Computed values

Task: estimate the r²SCAN result for AlB2-type niobium diboride [P6/mmm, hexagonal] ([0001] axis strained uniaxially by +1%).
Answer: resistivity at 300 K 10.2 μΩ cm
When unstrained NbB2 (P6/mmm) is measured, the resistivity is 12 μΩ cm (293 K).